First-principles data

- bare copper (111) facet, etch step Cl2(g) → 2 Cl (each on 3 Cu) (Cl2 breaking its Cl-Cl bond), periodic surface cell, 0.88 nm² in area: r2SCAN+rVV10 (remark: not checked against measurements) energy of reaction, separated reactants to product -4.60 eV
- a-SiO₂ slab with 4.1 surface OH per nm², reaction [CHO2]* + Hf(NMe2)4 → NMe2* + [CHO2]Hf(NMe2)3 (Hf(NMe2)4 = tetrakis(dimethylamido)hafnium) at a full inhibitor layer of HCOOH (bound by HCOOH + OH* → CHO2* + H2O; 4.1 per nm²), 1.45 nm² of surface per supercell: r2SCAN+rVV10 (remark: not checked against measurements; an unconfirmed saddle; one patch of a glass that a learned potential made; the slab has a lower form) ΔE‡ relative to the separated reactants 0.14 eV, barrier height measured from the adsorbed state 1.06 eV